First-principles data

[DFT (PBEsol)] MgGa2PbN4 [I-42m, no. 121]: elastic-constant Debye temperature TD = 451.3 K
[hybrid DFT (HSE06)] SrPtAs2 [P2/m]: elastic-constant Debye temperature TD = 236.9 K
[DFT (PBEsol)] Li2BeSnTe4 [I-4, no. 82]: elastic-constant Debye temperature TD = 179.0 K
[DFT (r2SCAN)] V6Zn2C [I4/mmm, no. 139]: elastic-constant Debye temperature TD = 512.8 K